crystal & symmetry & functional & result \\
\hline
FrCrF6 & C2/m & r2SCAN+U & magnitude of the spin contribution to the chromium magnetic moment in the presence of SOC 0.87 Bohr magnetons; net spin magnetic moment including spin–orbit interaction 1.00 μB per formula unit \\
ZrRhCu2 & I-4m2 & r2SCAN & reflectance dip wavelength 400 nm; dip reflectance 49 % \\
C10H18N2NiO8 & P2_1/c & r2SCAN+rVV10 shifted to the HSE06 gap & direct absorption edge (α = 1 μm⁻¹) 4.55 eV; calculated absorption onset energy minus bandgap 0.14 eV; direct absorption edge (α = 10 μm⁻¹) 4.60 eV; α_dir(589 nm) 0.00 per μm; photovoltaic efficiency limit of a 0.5 μm film from direct optical transitions 0.0 % \\
BaThF6 & P-1 & r2SCAN & formation enthalpy -4.4 eV/atom \\
Sc3Ni2Al & Fd-3m & r2SCAN & Ni–Al nearest-neighbor distance 2.52 Å; Sc–Ni nearest-neighbor distance 2.81 Å \\
Cs2SiO2(OH)2 & P-1 & r2SCAN & formation enthalpy -2.0 eV/atom \\
CeCr3(BO3)4 & R32 & HSE06 & maximum absolute site-projected moment within Cr spheres 2.45 Bohr magnetons; maximum absolute site-projected moment within Ce spheres 0.95 Bohr magnetons \\
LaSe2I2 & P-1 & HSE06 & calculated bandgap energy 2.0 eV \\
Mg6ZrBi & Amm2 & r2SCAN & elastic stiffness constant C44 34.6 GPa; elastic stiffness constant C55 30.2 GPa; elastic stiffness constant C66 45.3 GPa \\
CrPt9Zn2 & P4/mmm & r2SCAN & Fermi-level density of states 0.85 per eV per atom \\
La2Pd6Ge & R-3m & r2SCAN & mean interband ε″ (800–2500 nm) 23 \\
SiBr2Cl2 & C2/c & r2SCAN+rVV10 & CBM effective mass 0.82 m_0 \\